Calculated properties

atomic Si coadsorbed with 7.9 preadsorbed CO per nm² on Rh(111), supercell area of 1.01 nm² by rev-vdW-DF2 -> closest Si(ads)–Rh(surf) contact 2.29 Å
SiH3Cl adsorbed on Si-terminated MnP-type RhSi(011) (axes b < a < c) by rev-vdW-DF2 (remark: some starts fell apart, so it may be short-lived) -> closest Si(ads)–Rh(surf) contact 2.43 Å, closest H(ads)–Rh(surf) contact 1.66 Å, longest silicon-hydrogen bond length in the adsorbate 1.82 Å, r(Si–Cl) within the adsorbate 2.12 Å